DFT results

Crystal  Space group  Case  Functional  Remark  Result  experimental value
Pt6Ni5P  Immm  Pd-on-Ni substitution (Pd_Ni) (site 3 of 3), doped with 20% palladium  AM05  -  DOS within ~0.4 eV of EF 1.317 states/eV per atom; spin polarization P close to the Fermi level -35.11 %; net μ_spin per cell 3.486 μB; largest local spin magnetic moment μ_spin 0.706 μB  -
half-Heusler ThRhSb  -  (110) surface, 4.7-Å-thick slab  HSEsol  -  calculated band gap 0.93 eV  -
MgY4Te5  I4/m  neutral Y interstitial, 30-atom cell  HSE06 hybrid DFT  -  DOS within ~0.4 eV of EF 0.489 states/eV per atom  -
CsRbSn2O3  R-3m  P-on-O substitution (P_O), 1-in-12 replacement  r2SCAN meta-GGA  -  ΔE_sub 4.88 eV  -
Ti8CoNi3  C2/m  -  MACE-MPA-0 (machine-learned potential)  -  transverse acoustic velocity vT in polycrystalline form 2.927 km/s; Debye temperature from elastic constants 399.8 K  -
KPbP  P63mc  -  r2SCAN meta-GGA  -  lattice constant a 4.166 Å; length of lattice vector c 12.53 Å  -
CaRh3O4  Pm-3n  N-on-O substitution (N_O), 1-in-16 replacement  DFT (PBEsol)  -  DOS within ~0.4 eV of EF 0.821 states/eV per atom  -
stannite Ag2CdGeSe4  -  (100) surface, 5.9-Å-thick slab  DFT-LDA  -  ionization potential (IP) 5.57 eV  -
Mg3CdZn4O8  P3m1  neutral Zn vacancy (site 1 of 4), 48-atom cell, from the pure elements  r²SCAN+D3(BJ)  -  energy of formation 6.22 eV  -
Y4CN  Imma  (110) surface, 7.5 Å film  r2SCAN meta-GGA  -  mean distance to the closest neighbouring atom 2.378 Å; extent of the slab's atomic coordinates along the surface normal 5.235 Å; separation of the closest pair of atoms 2.359 Å  -
Cd3InAlO6  R3m  neutral H interstitial (H_i), 33-atom supercell, referenced to the pure elements  DFT (PBEsol)  doubtful  energy of formation -0.34 eV  -
Hf2CSb  R-3m  -  r²SCAN+SOC  -  DOS within ~0.4 eV of EF 0.495 states/eV per atom  -
RuNi4Si10  R-3m  -  rev-vdW-DF2  -  DOS within ~0.4 eV of EF 0.278 states/eV per atom  -
ScOF  Pnma  N-on-O substitution (N_O), 1-in-16 replacement  r²SCAN+rVV10  -  ΔE_sub 5.96 eV  -
Zr2InN MAX phase  -  Na-on-Zr substitution (Na_Zr), 1-in-16 replacement  HSE06 hybrid DFT  -  ΔE_sub 2.26 eV  -
eta-Mn3N2  I4/mmm  (110) surface, 7.9-Å-thick slab  HSE06 hybrid DFT  not the ground state  work function φ 3.40 eV  -
Hf2CrB6  P6/mmm  (10-10) surface, 4.6-Å-thick slab  DFT (PBEsol)  doubtful  DOS within ~0.2 eV of EF 0.508 states/eV per atom; largest local spin magnetic moment μ_spin 1.141 μB  -
InCrBF6  P1  -  HLE17  -  largest local spin magnetic moment μ_spin 3.794 μB  -
HfTi2SiC4  P3m1  Zr-on-Ti substitution (Zr_Ti) (site 1 of 2), 1-in-8 replacement  vdW-DF-cx  doubtful: it includes the strain energy of another functional's geometry  ΔE_sub 0.21 eV  -
NiCu  -  film with its surfaces parallel to the (001) planes, thickness ≈ 8 Å, indexed as {10-11} in the underlying hexagonal cell  DFT (PBEsol)  -  calculated band gap 0.00 eV  -
Ni3CdO7  R-3  -  HSE06 hybrid DFT  -  ρ_calc 5.369 g/cm³; mean distance to the closest neighbouring atom 1.858 Å; lattice constant a 7.364 Å; length of lattice vector c 15.83 Å; mean Cd–neighbor distance (4 nearest neighbors) 2.171 Å  -
TaNiAl2  P4/mmm  (110) surface, 10.0-Å-thick slab  HSE03+SOC  -  DOS within ~0.2 eV of EF 0.409 states/eV per atom  -
CdZn2Se2Te  P3m1  -  HISS+SOC  -  calculated band gap 1.51 eV  -
Hf3ZrGaSi  C2  -  r2SCAN meta-GGA  -  transverse acoustic velocity vT in polycrystalline form 2.864 km/s; Debye temperature from elastic constants 352.4 K  -
Zr8In4Al3Ga  I4/mmm  -  PET-MAD-S 1.6 (machine-learned potential)  -  transverse acoustic velocity vT in polycrystalline form 2.711 km/s; Debye temperature from elastic constants 328.3 K  -
In3AsS3  Cm  (010) surface, 4.0-Å-thick slab  rMS-RPBEl  doubtful  ionization potential (IP) 5.74 eV  -
L12-ordered CoPt3  -  -  DFT-LDA  -  DOS within ~0.4 eV of EF 1.390 states/eV per atom; spin polarization P close to the Fermi level -41.59 %; largest local spin magnetic moment μ_spin 1.742 μB  ordered moment 1.64 μB (L1_2 ordered, for Co, bulk, chemically ordered, polarized neutron scattering)
Pd3In  Pm-3m  Bi-on-In substitution (Bi_In), 1-in-8 replacement  r2SCAN meta-GGA  -  lattice constant a 4.010 Å; average distance from the dopant site to its 12 nearest neighbors 2.863 Å; change in cell volume per atom 0.868 %  -
Y4Ag  I4/mmm  neutral vacancy on the Y sublattice (V_Y) (4-fold site), supercell of 25 atoms  r2SCAN meta-GGA  -  DOS within ~0.4 eV of EF 1.375 states/eV per atom  -
MoCrC2  P63/mmc  Cu substituting for Cr, 1 in 8  DFT (PBEsol)  doubtful  DOS within ~0.4 eV of EF 0.534 states/eV per atom; spin polarization P close to the Fermi level -0.85 %; net μ_spin per cell 4.321 μB; largest local spin magnetic moment μ_spin 1.114 μB  -
NiAs-type AlAs  -  S-on-As substitution (S_As), doped with 8.33% sulfur  DFT (PBEsol)  -  DOS within ~0.4 eV of EF 0.161 states/eV per atom  -
Cu2Si  P-62m  (10-10) surface, 9.9-Å-thick slab  r2SCAN meta-GGA  -  work function φ 4.76 eV  -